| Compound | System | Method | Remark | Result |
|---|---|---|---|---|
| amorphous In-Zn oxide (In:Zn = 1:2) | defect-free | HSE06 on r2SCAN geometries | such values missed their lab check; a learned potential made the glass | mean absolute ¹⁷O quadrupolar coupling constant C_Q averaged over 7 quenched samples 2.66 MHz; average magnitude of the ¹⁷O quadrupole coupling constant C_Q, lowest of 7 melt-quenched structures 2.31 MHz; average magnitude of the ¹⁷O quadrupole coupling constant C_Q, highest of 7 melt-quenched structures 2.86 MHz; 1σ scatter of the mean absolute C_Q = e²qQ/h of ¹⁷O over 7 quenched samples 0.18 MHz; mean size of the quadrupole coupling C_Q of ⁶⁷Zn, mean over 7 quenched samples 20.9 MHz; minimum mean magnitude of the ⁶⁷Zn nuclear quadrupole coupling constant C_Q over 7 quenched samples 19.8 MHz |
| amorphous In-Ga-Zn oxide (In:Ga:Zn = 1:1:4) | 84 O atoms, defect-free, quenched sample 6 | DFT (r2SCAN) | such values missed their lab check; a learned potential made the glass | mean absolute ¹⁷O quadrupolar coupling constant C_Q over all sites 3.01 MHz; average magnitude of C_Q(¹⁷O) for the 25 O atoms bonded to 3 metals 4.43 MHz; average magnitude of C_Q(¹⁷O) for the 59 O atoms bonded to 4 metals 2.41 MHz |
| amorphous In-Ga oxide (In:Ga = 2:1) | 108 O atoms, defect-free, quenched sample 8 | DFT (r2SCAN) | such values missed their lab check; a learned potential made the glass | mean absolute ¹⁷O quadrupolar coupling constant C_Q over all sites 3.40 MHz; average magnitude of C_Q(¹⁷O) for the 43 O atoms bonded to 3 metals 4.67 MHz; average magnitude of C_Q(¹⁷O) for the 64 O atoms bonded to 4 metals 2.58 MHz |
| amorphous Ga-Zn oxide (Ga:Zn = 2:1) | defect-free | DFT (r2SCAN) | such values missed their lab check; a learned potential made the glass | mean absolute ¹⁷O quadrupolar coupling constant C_Q averaged over 8 quenched samples 4.76 MHz; average magnitude of the ¹⁷O quadrupole coupling constant C_Q, lowest of 8 melt-quenched structures 4.62 MHz; average magnitude of the ¹⁷O quadrupole coupling constant C_Q, highest of 8 melt-quenched structures 4.89 MHz; 1σ scatter of the mean absolute C_Q = e²qQ/h of ¹⁷O over 8 quenched samples 0.09 MHz; mean size of the quadrupole coupling C_Q of ⁶⁷Zn, mean over 8 quenched samples 23.6 MHz; minimum mean magnitude of the ⁶⁷Zn nuclear quadrupole coupling constant C_Q over 8 quenched samples 19.7 MHz |
| amorphous In-Ga-Zn oxide (In:Ga:Zn = 1:3:6) | 84 O atoms, defect-free, quenched sample 6 | DFT (r2SCAN) | such values missed their lab check; a learned potential made the glass | mean absolute ¹⁷O quadrupolar coupling constant C_Q over all sites 3.57 MHz; average magnitude of C_Q(¹⁷O) for the 38 O atoms bonded to 3 metals 4.64 MHz; average magnitude of C_Q(¹⁷O) for the 46 O atoms bonded to 4 metals 2.69 MHz |
| a-InGaO (In:Ga = 1:1) | 108 O atoms, melt-quench model no. 8, without defects | HSE06 on r2SCAN geometries | such values missed their lab check; a learned potential made the glass | mean absolute ¹⁷O quadrupolar coupling constant C_Q over all sites 4.28 MHz; average magnitude of C_Q(¹⁷O) for the 70 O atoms bonded to 3 metals 5.02 MHz; average magnitude of C_Q(¹⁷O) for the 37 O atoms bonded to 4 metals 2.84 MHz |
| amorphous 3:2:1 indium-gallium-zinc oxide | 102 O atoms, melt-quench model no. 3, without defects | DFT (r2SCAN) | such values missed their lab check; a learned potential made the glass | mean absolute ¹⁷O quadrupolar coupling constant C_Q over all sites 3.64 MHz; average magnitude of C_Q(¹⁷O) for the 49 O atoms bonded to 3 metals 4.68 MHz; average magnitude of C_Q(¹⁷O) for the 52 O atoms bonded to 4 metals 2.69 MHz |
| amorphous 3:1:1 indium-gallium-zinc oxide | 98 O atoms, melt-quench model no. 6, without defects | DFT (r2SCAN) | such values missed their lab check; a learned potential made the glass | mean absolute ¹⁷O quadrupolar coupling constant C_Q over all sites 3.36 MHz; average magnitude of C_Q(¹⁷O) for the 43 O atoms bonded to 3 metals 4.65 MHz; average magnitude of C_Q(¹⁷O) for the 55 O atoms bonded to 4 metals 2.36 MHz |